First-principles data

triclinic N₂OTaY [P-1, triclinic] was studied in r2SCAN, where its 4d-projected electron count per Y site in the occupied bands equals 1.3, its VBM-referenced center of mass of the occupied Y 4d partial DOS equals -3.04 eV, its 5d-projected electron count per Ta site in the occupied bands equals 2.6, its VBM-referenced center of mass of the occupied Ta 5d partial DOS equals -3.76 eV, its 2p-projected electron count per O site in the occupied bands equals 5.0 and its VBM-referenced center of mass of the occupied O 2p partial DOS equals -3.74 eV.
Within r²SCAN+U, tetragonal AmO₄SrV [I4mm, tetragonal] is found to have a 2p-projected electron count per O site in the occupied bands of 5.0 and an occupied O 2p band center relative to the Fermi level of -4.46 eV.
La4NiSe3 [P2/c] was studied in r²SCAN+rVV10, where its 4p-projected electron count per Se site in the occupied bands equals 4.5 and its occupied Se 4p band center relative to the Fermi level equals -4.06 eV.
Ba3PdIn3 [C2/m] was studied in r2SCAN, where its 5p-projected electron count per Ba site in the occupied bands equals 6.0, its occupied Ba 5p band center relative to the Fermi level equals -14.12 eV, its 4d-projected electron count per Pd site in the occupied bands equals 9.5, its occupied Pd 4d band center relative to the Fermi level equals -2.86 eV, its 5s-projected electron count per In site in the occupied bands equals 1.5 and its occupied In 5s band center relative to the Fermi level equals -5.14 eV.
tetragonal CuGa₉Sc₂ [P4/mmm, tetragonal] was studied in r2SCAN, where its 4p-projected electron count per Ga site in the occupied bands equals 2.1 and its occupied Ga 4p band center relative to the Fermi level equals -4.28 eV.
rhombohedral Pt₃STe₄Y₈ [R-3m, rhombohedral] was studied in r²SCAN+rVV10, where its 5p-projected electron count per Te site in the occupied bands equals 4.6, its occupied Te 5p band center relative to the Fermi level equals -3.67 eV, its 3p-projected electron count per S site in the occupied bands equals 4.8 and its occupied S 3p band center relative to the Fermi level equals -4.88 eV.
Ca2Co12As7 [P-6] was studied in r2SCAN, where its 3d-projected electron count per Co site in the occupied bands equals 7.9, its occupied Co 3d band center relative to the Fermi level equals -1.96 eV, its 4s-projected electron count per As site in the occupied bands equals 1.6, its occupied As 4s band center relative to the Fermi level equals -12.48 eV, its 4p-projected electron count per As site in the occupied bands equals 3.9 and its occupied As 4p band center relative to the Fermi level equals -4.88 eV.
Within r2SCAN, tetragonal Cl₂OPd₂ [I4₁/amd, tetragonal] is found to have a 4d-projected electron count per Pd site in the occupied bands of 8.7, a VBM-referenced center of mass of the occupied Pd 4d partial DOS of -1.94 eV, a 2p-projected electron count per O site in the occupied bands of 4.8, a VBM-referenced center of mass of the occupied O 2p partial DOS of -5.26 eV, a 3p-projected electron count per Cl site in the occupied bands of 5.3 and a VBM-referenced center of mass of the occupied Cl 3p partial DOS of -3.20 eV.
Within r2SCAN, tetragonal ordered CaIr₂Ge₁.₅Si₀.₅ [P-4m2, tetragonal] is found to have a 5d-projected electron count per Ir site in the occupied bands of 8.2, an occupied Ir 5d band center relative to the Fermi level of -3.15 eV, a 4s-projected electron count per Ge site in the occupied bands of 1.5, an occupied Ge 4s band center relative to the Fermi level of -9.65 eV, a 4p-projected electron count per Ge site in the occupied bands of 3.0 and an occupied Ge 4p band center relative to the Fermi level of -4.21 eV.
triclinic F₁₃Nb₂ [P-1, triclinic] was studied in r²SCAN+rVV10, where its 4d-projected electron count per Nb site in the occupied bands equals 2.2, its VBM-referenced center of mass of the occupied Nb 4d partial DOS equals -3.96 eV, its 2p-projected electron count per F site in the occupied bands equals 5.3 and its VBM-referenced center of mass of the occupied F 2p partial DOS equals -2.51 eV.
Within r2SCAN, monoclinic Ca₂Ir [C2/m, monoclinic] is found to have a 5d-projected electron count per Ir site in the occupied bands of 8.7 and an occupied Ir 5d band center relative to the Fermi level of -1.95 eV.
Within r²SCAN+U+rVV10, C4H14N2O10S2V [P-1] is found to have a 2p-projected electron count per N site in the occupied bands of 3.4, a VBM-referenced center of mass of the occupied N 2p partial DOS of -7.83 eV, a 1s-projected electron count per H site in the occupied bands of 0.5, a VBM-referenced center of mass of the occupied H 1s partial DOS of -6.69 eV, a 3d-projected electron count per V site in the occupied bands of 3.0 and a VBM-referenced center of mass of the occupied V 3d partial DOS of -3.14 eV.
monoclinic N₃RaRe [C2/c, monoclinic] was studied in r2SCAN, where its 5d-projected electron count per Re site in the occupied bands equals 4.4, its VBM-referenced center of mass of the occupied Re 5d partial DOS equals -4.17 eV, its 2p-projected electron count per N site in the occupied bands equals 4.2 and its VBM-referenced center of mass of the occupied N 2p partial DOS equals -2.40 eV.
monoclinic In₃PaPb₂Te₆ [C2/m, monoclinic] was studied in r²SCAN+rVV10, where its 6d-projected electron count per Pa site in the occupied bands equals 2.9, its 5f-projected electron count per Pa site in the occupied bands equals 1.7, its VBM-referenced center of mass of the occupied Pa 5f partial DOS equals -1.35 eV, its 5s-projected electron count per Te site in the occupied bands equals 1.7, its VBM-referenced center of mass of the occupied Te 5s partial DOS equals -11.17 eV and its 5p-projected electron count per Te site in the occupied bands equals 4.3.
Within r2SCAN, orthorhombic AlCoV [Cmcm, orthorhombic] is found to have a 3d-projected electron count per V site in the occupied bands of 4.0, an occupied V 3d band center relative to the Fermi level of -1.73 eV, a 3d-projected electron count per Co site in the occupied bands of 8.0, an occupied Co 3d band center relative to the Fermi level of -2.07 eV, a 3p-projected electron count per Al site in the occupied bands of 2.4 and an occupied Al 3p band center relative to the Fermi level of -3.82 eV.
Within r2SCAN, Fe2CoGe [P4/mmm] is found to have a 4p-projected electron count per Ge site in the occupied bands of 3.4 and an occupied Ge 4p band center relative to the Fermi level of -4.69 eV.